{"compound": "(110)-oriented Tl₄InBr₅ surface", "space_group": "I4/m", "system": "d_slab = 7.3 Å", "method": "PET-MAD-S 1.6 (machine-learned potential)", "surface energy σ [J m⁻²]": 0.1}